PET-OMat-S (machine-learned potential) run on GaInS2Te (space group Cc, no. 9) finished: isotropic shear modulus μ (Hill approximation) = 12.46 GPa, VRH Young's modulus = 31.08 GPa, highest Γ-point phonon frequency of the simulation cell = 360.8 1/cm, mixing enthalpy with respect to Cc Ga2S2Te and Cc In2S2Te = 8.527 meV per atom, isotropic Poisson ratio (VRH) = 0.247, v_L (polycrystal) = 2.979 km s⁻¹
DFT-PBEsol run on Ba2Br6NaTl (space group R3, no. 146) finished: isotropic shear modulus μ (Hill approximation) = 4.10 GPa, VRH Young's modulus = 11.37 GPa, elastic constant C11 = 24.45 GPa, elastic constant C12 = 16.93 GPa, elastic constant C13 = 13.80 GPa
PET-OMat-S (machine-learned potential) run on AuNi2Zn (space group I-4m2) finished: isotropic shear modulus μ (Hill approximation) = 44.12 GPa, VRH Young's modulus = 120.9 GPa, elastic constant C11 = 189.5 GPa, elastic constant C12 = 140.1 GPa, elastic constant C13 = 136.2 GPa, elastic constant C33 = 187.3 GPa
MACE-MPA-0 (machine-learned potential) run on C2GeLa2Pb2SiW4 (space group I4mm, no. 107) finished: isotropic shear modulus μ (Hill approximation) = 66.84 GPa, VRH Young's modulus = 174.8 GPa, elastic constant C11 = 284.1 GPa, elastic constant C12 = 152.2 GPa, elastic constant C13 = 88.57 GPa, elastic constant C33 = 190.6 GPa
PET-OMAD-S (machine-learned potential) run on MgPbSSe (space group R3m, no. 160) finished: isotropic shear modulus μ (Hill approximation) = 31.12 GPa, VRH Young's modulus = 79.34 GPa, elastic constant C11 = 93.15 GPa, elastic constant C12 = 36.69 GPa, elastic constant C13 = 42.31 GPa, elastic constant C33 = 100.3 GPa
rev-vdW-DF2 run on BiS2SeY (space group P2/m, no. 10) finished: isotropic shear modulus μ (Hill approximation) = 19.85 GPa, VRH Young's modulus = 50.08 GPa, highest Γ-point phonon frequency of the simulation cell = 265.1 1/cm, isotropic Poisson ratio (VRH) = 0.261
PET-OMat-S (machine-learned potential) run on InAl3PSb3 (space group Pmm2) finished: isotropic shear modulus μ (Hill approximation) = 26.58 GPa, VRH Young's modulus = 67.97 GPa, isotropic Poisson ratio (VRH) = 0.279, estimated Vickers hardness (empirical correlation) = 4.014 GPa, v_L (polycrystal) = 4.515 km s⁻¹, S-wave velocity of the polycrystalline material = 2.502 km s⁻¹
SevenNet-l3i5 (machine-learned potential) run on Fe2O6Sr (space group P-31m, no. 162) (remark: not the ground state) finished: isotropic shear modulus μ (Hill approximation) = 33.08 GPa, VRH Young's modulus = 87.48 GPa, elastic constant C11 = 155.5 GPa, elastic constant C12 = 76.37 GPa, elastic constant C13 = 55.96 GPa, elastic constant C33 = 90.14 GPa
PET-OMat-S+D3(BJ) (machine-learned potential) run on AsIn2Ni4SbTi4 (space group I-4, no. 82) finished: isotropic shear modulus μ (Hill approximation) = 70.93 GPa, VRH Young's modulus = 181.0 GPa, elastic constant C11 = 232.3 GPa, elastic constant C12 = 83.94 GPa, elastic constant C13 = 86.31 GPa, elastic constant C33 = 231.8 GPa
DFT-PBEsol run on LaLi2NaSb2 (space group P-3m1, no. 164) finished: isotropic shear modulus μ (Hill approximation) = 33.20 GPa, VRH Young's modulus = 78.55 GPa, elastic constant C11 = 92.00 GPa, elastic constant C12 = 17.64 GPa, elastic constant C13 = 21.20 GPa
PET-OMat-S (machine-learned potential) run on Al3As4Ga2Sb (space group R3m, no. 160) finished: isotropic shear modulus μ (Hill approximation) = 35.31 GPa, VRH Young's modulus = 88.23 GPa, elastic constant C11 = 109.6 GPa, elastic constant C12 = 34.19 GPa, elastic constant C13 = 29.65 GPa, elastic constant C33 = 122.4 GPa
SevenNet-l3i5 (machine-learned potential) run on LiLuZn (space group P-62m) finished: isotropic shear modulus μ (Hill approximation) = 17.59 GPa, VRH Young's modulus = 47.35 GPa, elastic constant C11 = 67.95 GPa, elastic constant C12 = 39.72 GPa, elastic constant C13 = 43.25 GPa, elastic constant C33 = 74.21 GPa
PET-OMat-S (machine-learned potential) run on YInSe2 (space group R3m) finished: isotropic shear modulus μ (Hill approximation) = 18.12 GPa, VRH Young's modulus = 46.53 GPa, elastic constant C11 = 61.21 GPa, elastic constant C12 = 20.36 GPa, elastic constant C13 = 22.64 GPa, elastic constant C33 = 70.76 GPa
DFT-PBEsol run on AgCa2I6Li (space group R3, no. 146) finished: isotropic shear modulus μ (Hill approximation) = 7.86 GPa, VRH Young's modulus = 21.20 GPa, elastic constant C11 = 32.58 GPa, elastic constant C12 = 17.71 GPa, elastic constant C13 = 18.69 GPa
PET-OMat-S (machine-learned potential) run on CuLaNiSi (space group P63mc, no. 186) finished: isotropic shear modulus μ (Hill approximation) = 35.49 GPa, VRH Young's modulus = 94.62 GPa, elastic constant C11 = 174.2 GPa, elastic constant C12 = 75.01 GPa, elastic constant C13 = 58.53 GPa, elastic constant C33 = 130.7 GPa
PET-OMat-S (machine-learned potential) run on Ti6RhTe2 (space group P-62m) finished: isotropic shear modulus μ (Hill approximation) = 41.65 GPa, VRH Young's modulus = 111.2 GPa, elastic constant C11 = 169.6 GPa, elastic constant C12 = 87.56 GPa, elastic constant C13 = 92.08 GPa, elastic constant C33 = 136.8 GPa
PET-OMAD-S (machine-learned potential) run on MgN2V (space group R-3m, no. 166) finished: isotropic shear modulus μ (Hill approximation) = 162.2 GPa, VRH Young's modulus = 395.6 GPa, elastic constant C11 = 470.2 GPa, elastic constant C12 = 101.3 GPa, elastic constant C13 = 127.1 GPa, elastic constant C33 = 463.4 GPa
MACE-MPA-0 (machine-learned potential) run on Al2AsIn2NP2 (space group Pm, no. 6) finished: isotropic shear modulus μ (Hill approximation) = 31.58 GPa, VRH Young's modulus = 83.54 GPa, highest Γ-point phonon frequency of the simulation cell = 593.9 1/cm, mixing enthalpy with respect to Pm Al4NP2As and Pm In4NP2As = -32.99 meV per atom, isotropic Poisson ratio (VRH) = 0.323, estimated Vickers hardness (empirical correlation) = 4.768 GPa
DFT-PBEsol run on CuSe2V (space group P63mc, no. 186) finished: isotropic shear modulus μ (Hill approximation) = 49.94 GPa, VRH Young's modulus = 129.5 GPa, elastic constant C11 = 150.2 GPa, elastic constant C12 = 52.60 GPa, elastic constant C13 = 88.16 GPa, elastic constant C33 = 246.8 GPa
PET-MAD-S 1.6 (machine-learned potential) run on C4VW3 (space group Amm2, no. 38) finished: isotropic shear modulus μ (Hill approximation) = 246.3 GPa, VRH Young's modulus = 584.2 GPa, isotropic Poisson ratio (VRH) = 0.186, v_L (polycrystal) = 6.944 km s⁻¹, S-wave velocity of the polycrystalline material = 4.312 km s⁻¹, Debye temperature from elastic constants = 652.7 K
PET-OMat-S (machine-learned potential) run on VTaNb (space group P3m1) finished: isotropic shear modulus μ (Hill approximation) = 18.08 GPa, VRH Young's modulus = 52.41 GPa, elastic constant C11 = 191.4 GPa, elastic constant C12 = 168.6 GPa, elastic constant C13 = 154.4 GPa, elastic constant C33 = 208.7 GPa
PET-OMat-S (machine-learned potential) run on Li2MgThTe4 (space group P2/m) finished: isotropic shear modulus μ (Hill approximation) = 16.19 GPa, VRH Young's modulus = 41.26 GPa, isotropic Poisson ratio (VRH) = 0.274, v_L (polycrystal) = 3.043 km s⁻¹, S-wave velocity of the polycrystalline material = 1.697 km s⁻¹, Debye temperature from elastic constants = 183.5 K
MACE-MPA-0 (machine-learned potential) run on Mn2Ta3Ti4V (space group Amm2, no. 38) finished: isotropic shear modulus μ (Hill approximation) = 30.25 GPa, VRH Young's modulus = 84.84 GPa, highest Γ-point phonon frequency of the simulation cell = 255.2 1/cm, isotropic Poisson ratio (VRH) = 0.403, v_L (polycrystal) = 4.382 km s⁻¹, S-wave velocity of the polycrystalline material = 1.770 km s⁻¹
DFT-HSE06 run on Al2GeMn2 (space group P-3m1, no. 164) (remark: doubtful) finished: isotropic shear modulus μ (Hill approximation) = 25.02 GPa, VRH Young's modulus = 63.65 GPa, elastic constant C11 = 100.5 GPa, elastic constant C12 = 43.56 GPa, elastic constant C13 = 1.74 GPa, elastic constant C33 = 124.3 GPa
DFT-PBEsol run on HfTi2FeOs2Al6 (space group Imm2) finished: isotropic shear modulus μ (Hill approximation) = 56.91 GPa, VRH Young's modulus = 154.0 GPa, highest Γ-point phonon frequency of the simulation cell = 408.8 1/cm, mixing enthalpy with respect to Imm2 HfTi2Os3Al6 and Imm2 HfTi2Fe3Al6 = -8.354 meV per atom, isotropic Poisson ratio (VRH) = 0.353, v_L (polycrystal) = 5.450 km s⁻¹
MACE-MPA-0 (machine-learned potential) run on BaClPtSr (space group P21/m, no. 11) finished: isotropic shear modulus μ (Hill approximation) = 11.07 GPa, VRH Young's modulus = 28.85 GPa, isotropic Poisson ratio (VRH) = 0.302, v_L (polycrystal) = 2.554 km s⁻¹, S-wave velocity of the polycrystalline material = 1.359 km s⁻¹, Debye temperature from elastic constants = 143.1 K
PET-MAD-S 1.6 (machine-learned potential) run on Ge7Si4Sn (space group P1, no. 1) finished: isotropic shear modulus μ (Hill approximation) = 41.82 GPa, VRH Young's modulus = 104.4 GPa, highest Γ-point phonon frequency of the simulation cell = 466.1 1/cm, mixing enthalpy with respect to Imma Ge2Si and Imma Sn2Si = 11.87 meV per atom, isotropic Poisson ratio (VRH) = 0.248, estimated Vickers hardness (empirical correlation) = 6.314 GPa
DFT-r2SCAN run on Cd3FeSe4 (space group P-42m, no. 111) finished: isotropic shear modulus μ (Hill approximation) = 15.96 GPa, VRH Young's modulus = 43.58 GPa, elastic constant C11 = 64.47 GPa, elastic constant C12 = 48.56 GPa, elastic constant C13 = 47.58 GPa, elastic constant C33 = 68.75 GPa
PET-OMat-S (machine-learned potential) run on Ca4Ga2Ni3Pt (space group Cm, no. 8) finished: isotropic shear modulus μ (Hill approximation) = 31.10 GPa, VRH Young's modulus = 80.04 GPa, highest Γ-point phonon frequency of the simulation cell = 230.3 1/cm, mixing enthalpy with respect to Immm Ca2Ni2Ga and Immm Ca2Pt2Ga = -7.943 meV per atom, isotropic Poisson ratio (VRH) = 0.287, v_L (polycrystal) = 4.330 km s⁻¹
DFT-r2SCAN run on MgMoN2 (space group P63/mmc), at 6 GPa finished: isotropic shear modulus μ (Hill approximation) = 217.4 GPa, VRH Young's modulus = 522.7 GPa, elastic constant C11 = 616.0 GPa, elastic constant C12 = 185.6 GPa, elastic constant C13 = 110.2 GPa
PET-OMat-S (machine-learned potential) run on CuIn4Ni (space group P4/mmm, no. 123) finished: isotropic shear modulus μ (Hill approximation) = 28.17 GPa, VRH Young's modulus = 73.28 GPa, elastic constant C11 = 99.12 GPa, elastic constant C12 = 45.94 GPa, elastic constant C13 = 40.54 GPa, elastic constant C33 = 99.07 GPa
SevenNet-0 (machine-learned potential) run on Cu2SeSnTe3Zn (space group Cm, no. 8) finished: isotropic shear modulus μ (Hill approximation) = 11.91 GPa, VRH Young's modulus = 32.91 GPa, isotropic Poisson ratio (VRH) = 0.382, v_L (polycrystal) = 3.307 km s⁻¹, S-wave velocity of the polycrystalline material = 1.445 km s⁻¹, Debye temperature from elastic constants = 159.7 K